DFT results

[DFT-r2SCAN] wurtzite MgTe (P63mc): computed smallest direct gap = 3.050 eV; vs experiment: band gap = 3.49 eV (β, wurtzite, direct)
[DFT-PBEsol] rhombohedral AsSbSiZn (No. 160), neutral V_As, 28 atoms per supercell: mean outward shift of the defect site's first shell of neighbours = 0.026 Å, largest shift of a host atom = 0.530 Å
[DFT-PBE] Cd3ZnSe4 (P-43m), Ga substituting for Zn, 1 in 4: substitution energy = 0.8 eV
[PET-MAD-S 1.6 (machine-learned potential)] rhombohedral silicon carbide (No. 166), As_Si, 1 in every 14 substituted: substitution energy = 1.3 eV
[DFT-PBEsol] rhombohedral Mo3W (No. 166): density of states within about 0.2 eV of the Fermi level = 0.573 states/eV per atom, mean Fermi velocity = 7.631 10⁵ m/s
[DFT (LDA)] orthorhombic cadmium orthostannate, neutral V_O (4-fold site), 28 atoms per supercell: computed gap between filled and empty levels = 0.085 eV
[rev-vdW-DF2] SnGeSe2 (Pmc21): volume = 25 Å³/atom
[DFT-PBEsol] HfZrO4 (I-4m2), neutral O vacancy (next to 1 Hf and 2 Zr), 30-atom cell, from the pure elements: formation energy = 6.6 eV